formula; system; functional; remark; energy (enthalpy) referenced to the AbbA BccB stacking [meV per unit cell]; interlayer distance between facing atomic planes [Å]
parallel bilayer of GaSe in AbbA AbbA stacking; 1 GPa out-of-plane compression, bottom-to-top site notation, anions capitalized; r2SCAN+rVV10; not checked against measurements; 114.60; 3.746